Formula; Space group; Method; Result
BaCuO₂ (barium copper oxide); P3₁21, no. 152; r2SCAN+U; "⟨V_Bader⟩(Ba) 24.6 Å3; ⟨V_Bader⟩(Cu) 12.4 Å3; ⟨V_Bader⟩(O) 14.5 Å3"
Sr₂P₂S₆·10H₂O; P1̄, no. 2; r2SCAN+rVV10; "⟨V_Bader⟩(Sr) 17.2 Å3; ⟨V_Bader⟩(H) 2.1 Å3; ⟨V_Bader⟩(P) 10.8 Å3; ⟨V_Bader⟩(O) 17.9 Å3; ⟨V_Bader⟩(S) 30.6 Å3"
RhSb; Pnma; DFT-r2SCAN; "⟨V_Bader⟩(Rh) 17.6 Å3; ⟨V_Bader⟩(Sb) 19.6 Å3"
C24H16Cu4N30; P-1; r2SCAN+rVV10; "⟨V_Bader⟩(Cu) 10.6 Å3; ⟨V_Bader⟩(C) 9.8 Å3; ⟨V_Bader⟩(N) 13.6 Å3; ⟨V_Bader⟩(H) 6.0 Å3"
UTiNb₂O₁₀ (uranium titanium niobium oxide); Fddd, no. 70; DFT-r2SCAN; "⟨V_Bader⟩(U) 14.8 Å3; ⟨V_Bader⟩(Ti) 6.7 Å3; ⟨V_Bader⟩(Nb) 9.8 Å3; ⟨V_Bader⟩(O) 15.0 Å3"
Ta3PtN; Cmcm; DFT-r2SCAN; "⟨V_Bader⟩(Ta) 13.9 Å3; ⟨V_Bader⟩(Pt) 21.9 Å3; ⟨V_Bader⟩(N) 9.9 Å3"
Ti3MnPd2Al3; P-62m; DFT-r2SCAN; "⟨V_Bader⟩(Ti) 11.0 Å3; ⟨V_Bader⟩(Mn) 18.3 Å3; ⟨V_Bader⟩(Pd) 24.0 Å3; ⟨V_Bader⟩(Al) 11.9 Å3"
BiMoO4; Cmcm; r2SCAN+U; "⟨V_Bader⟩(Bi) 19.4 Å3; ⟨V_Bader⟩(Mo) 9.4 Å3; ⟨V_Bader⟩(O) 13.3 Å3"
In; R3̄m, no. 166; DFT-r2SCAN; ⟨V_Bader⟩(In) 27.2 Å3
NaSr₂CeS₄ (sodium strontium cerium sulfide); P2/m, no. 10; r2SCAN+rVV10; "⟨V_Bader⟩(Na) 9.4 Å3; ⟨V_Bader⟩(Sr) 18.6 Å3; ⟨V_Bader⟩(Ce) 20.7 Å3; ⟨V_Bader⟩(S) 34.6 Å3"
SrDy₂Al₂O₇ (strontium dysprosium aluminum oxide); I4/mmm, no. 139; DFT-r2SCAN; "⟨V_Bader⟩(Sr) 14.6 Å3; ⟨V_Bader⟩(Dy) 13.1 Å3; ⟨V_Bader⟩(Al) 3.1 Å3; ⟨V_Bader⟩(O) 12.2 Å3"
C₃H₃CuN₂; P2₁/c, no. 14; r2SCAN+rVV10; "⟨V_Bader⟩(Cu) 12.8 Å3; ⟨V_Bader⟩(C) 11.0 Å3; ⟨V_Bader⟩(N) 20.1 Å3; ⟨V_Bader⟩(H) 6.2 Å3"